Task: estimate the DFT-PBEsol result for ordered Mg$_{0.5}$Hg$_{0.5}$Te (C2/c, no. 15).
Answer: mean electron mass 0.31 m_e

Q: What does DFT-r2SCAN give for magnesium telluride (F$\bar{4}$3m, no. 216) (uniaxial strain ∥ [111]: -3%)?
A: The lattice constant a is 6.434 Å, the density is 3.792 g/cm³, the mean distance to the nearest neighbour is 2.770 Å, the shortest distance from Te to its first shell of neighbours is 2.770 Å, the longest distance from Te to its first shell of neighbours is 2.792 Å and the mean transverse strain is 0.860 %.
Experiment gives unstrained MgTe (hexagonal, P63mc) a density of 3.86 g/cm³. Experiment gives unstrained MgTe (zincblende, F-43m) a = 6.42 Å.